Calculated properties

tetragonal NiAl8Ge [P4/mmm], spin-orbit: if heavy by anisotropic Eliashberg theory in r2SCAN -> anisotropic Migdal–Eliashberg critical temperature Tc (r²SCAN, SOC-corrected where applicable) 1.4 K
beta-SrSi2, spin-orbit: if heavy by anisotropic Eliashberg theory in r2SCAN -> anisotropic Migdal–Eliashberg critical temperature Tc (r²SCAN, SOC-corrected where applicable) 0.4 K
trigonal Sc2NbC2Se [P-3m1], spin-orbit: if heavy by anisotropic Eliashberg theory in r2SCAN -> anisotropic Migdal–Eliashberg critical temperature Tc (r²SCAN, SOC-corrected where applicable) 1.4 K
tetragonal Pd4Cu3H3 [I4mm], spin-orbit: if heavy by anisotropic Eliashberg theory in r2SCAN -> anisotropic Migdal–Eliashberg critical temperature Tc (r²SCAN, SOC-corrected where applicable) 0.9 K
Li3Pd2CuH9 [P-3m1], spin-orbit: if heavy by anisotropic Eliashberg theory in r2SCAN -> anisotropic Migdal–Eliashberg critical temperature Tc (r²SCAN, SOC-corrected where applicable) 10.2 K
tetragonal MoTc2Ga [P4_2/mmc], spin-orbit: if heavy by anisotropic Eliashberg theory in r2SCAN -> anisotropic Migdal–Eliashberg critical temperature Tc (r²SCAN, SOC-corrected where applicable) 2.5 K
Ti2GeSi3 [C2221] by anisotropic Eliashberg theory in r2SCAN -> anisotropic Migdal–Eliashberg critical temperature Tc (r²SCAN, SOC-corrected where applicable) 0.0 K
monoclinic Ti4N3 [C2/m] by anisotropic Eliashberg theory in r2SCAN -> anisotropic Migdal–Eliashberg critical temperature Tc (r²SCAN, SOC-corrected where applicable) 0.9 K
rock-salt ZrN [Fm-3m], spin-orbit: if heavy by anisotropic Eliashberg theory in r2SCAN -> anisotropic Migdal–Eliashberg critical temperature Tc (r²SCAN, SOC-corrected where applicable) 14.3 K
Ni2ZnGe [Fm-3m], spin-orbit: if heavy by anisotropic Eliashberg theory in r2SCAN -> anisotropic Migdal–Eliashberg critical temperature Tc (r²SCAN, SOC-corrected where applicable) 2.6 K
CoRu3B6 [P3m1], spin-orbit: if heavy by anisotropic Eliashberg theory in r2SCAN -> anisotropic Migdal–Eliashberg critical temperature Tc (r²SCAN, SOC-corrected where applicable) 0.1 K
tetragonal Nb5Si3 [I4/mcm], spin-orbit: if heavy by anisotropic Eliashberg theory in r2SCAN -> anisotropic Migdal–Eliashberg critical temperature Tc (r²SCAN, SOC-corrected where applicable) 0.0 K
tetragonal ZrTiN2 [I4_1/amd], spin-orbit: if heavy by anisotropic Eliashberg theory in r2SCAN -> anisotropic Migdal–Eliashberg critical temperature Tc (r²SCAN, SOC-corrected where applicable) 16.8 K
monoclinic Y3CO [C2/m], spin-orbit: if heavy by anisotropic Eliashberg theory in r2SCAN -> anisotropic Migdal–Eliashberg critical temperature Tc (r²SCAN, SOC-corrected where applicable) 0.3 K
orthorhombic TiVC2 [Pmmn], spin-orbit: if heavy by anisotropic Eliashberg theory in r2SCAN -> anisotropic Migdal–Eliashberg critical temperature Tc (r²SCAN, SOC-corrected where applicable) 13.6 K
AlB2-type YB2 [P6/mmm] by anisotropic Eliashberg theory in r2SCAN -> anisotropic Migdal–Eliashberg critical temperature Tc (r²SCAN, SOC-corrected where applicable) 1.1 K
rhombohedral GeP3 [R-3m], spin-orbit: if heavy by anisotropic Eliashberg theory in r2SCAN -> anisotropic Migdal–Eliashberg critical temperature Tc (r²SCAN, SOC-corrected where applicable) 0.3 K
rhombohedral Ba2Ni2Cu [R-3m], spin-orbit: if heavy by anisotropic Eliashberg theory in r2SCAN -> anisotropic Migdal–Eliashberg critical temperature Tc (r²SCAN, SOC-corrected where applicable) 0.0 K
rock-salt ScSe [Fm-3m] by anisotropic Eliashberg theory in r2SCAN -> anisotropic Migdal–Eliashberg critical temperature Tc (r²SCAN, SOC-corrected where applicable) 10.8 K
ThSi2-type BaGe2 [I4_1/amd], spin-orbit: if heavy by anisotropic Eliashberg theory in r2SCAN -> anisotropic Migdal–Eliashberg critical temperature Tc (r²SCAN, SOC-corrected where applicable) 4.9 K
rhombohedral Mg2BC [R3m], spin-orbit: if heavy by anisotropic Eliashberg theory in r2SCAN -> anisotropic Migdal–Eliashberg critical temperature Tc (r²SCAN, SOC-corrected where applicable) 6.6 K
tetragonal Mo4TcSiB2 [I4/mcm], spin-orbit: if heavy by anisotropic Eliashberg theory in r2SCAN -> anisotropic Migdal–Eliashberg critical temperature Tc (r²SCAN, SOC-corrected where applicable) 15.6 K
cubic Zr4BN3 [Pm-3m] by anisotropic Eliashberg theory in r2SCAN -> anisotropic Migdal–Eliashberg critical temperature Tc (r²SCAN, SOC-corrected where applicable) 6.0 K
trigonal In2Ti9N8 [P-3m1], spin-orbit: if heavy by anisotropic Eliashberg theory in r2SCAN -> anisotropic Migdal–Eliashberg critical temperature Tc (r²SCAN, SOC-corrected where applicable) 8.6 K
Li2Nb5Pd [P4/nmm], spin-orbit: if heavy by anisotropic Eliashberg theory in r2SCAN -> anisotropic Migdal–Eliashberg critical temperature Tc (r²SCAN, SOC-corrected where applicable) 9.8 K
La2Rh5PdB4 [Pmmm], spin-orbit: if heavy by anisotropic Eliashberg theory in r2SCAN -> anisotropic Migdal–Eliashberg critical temperature Tc (r²SCAN, SOC-corrected where applicable) 2.8 K
orthorhombic PdBe2 [Pnma] by anisotropic Eliashberg theory in r2SCAN -> anisotropic Migdal–Eliashberg critical temperature Tc (r²SCAN, SOC-corrected where applicable) 0.4 K
hexagonal ScZrTc4 [P6_3mc], spin-orbit: if heavy by anisotropic Eliashberg theory in r2SCAN -> anisotropic Migdal–Eliashberg critical temperature Tc (r²SCAN, SOC-corrected where applicable) 14.3 K
tetragonal Nb2MoSe [P4/nmm], spin-orbit: if heavy by anisotropic Eliashberg theory in r2SCAN -> anisotropic Migdal–Eliashberg critical temperature Tc (r²SCAN, SOC-corrected where applicable) 9.4 K
tetragonal YZr2N3 [P4/nmm], spin-orbit: if heavy by anisotropic Eliashberg theory in r2SCAN -> anisotropic Migdal–Eliashberg critical temperature Tc (r²SCAN, SOC-corrected where applicable) 13.2 K
Ti3Nb2C3N2 [R-3m], spin-orbit: if heavy by anisotropic Eliashberg theory in r2SCAN -> anisotropic Migdal–Eliashberg critical temperature Tc (r²SCAN, SOC-corrected where applicable) 10.1 K
RhGe [Pnma], spin-orbit: if heavy by anisotropic Eliashberg theory in r2SCAN -> anisotropic Migdal–Eliashberg critical temperature Tc (r²SCAN, SOC-corrected where applicable) 2.6 K